Computed values

formula, case, functional, remark, activation barrier relative to the adsorbed state [eV], energy of the transition state above the separated reactants [eV], backward barrier from the adsorbed products [eV], "ΔE‡_overall, largest rise from any state to a subsequent one, desorption step included [eV]"
Si(110)-Cl surface, "reaction SiH3(g) + Cl* → SiH3Cl(g) (abstraction by a radical) at a surface Si atom, A = 1.25 nm² per surface cell", rev-vdW-DF2//r2SCAN+rVV10, r2SCAN+rVV10 missed its lab check on barriers; a barrierless path may exist; includes the strain of a crowded layer, -0.02, -0.20, 1.18, 0.29